First-principles data

[r2SCAN] O4SiTi (Cmmm): lowest optical phonon at the zone centre (negative if imaginary) = 122.1 cm⁻¹
[RPBE] TiWC (P3m1), at 10 GPa: lowest optical phonon at the zone centre (negative if imaginary) = 185.0 cm⁻¹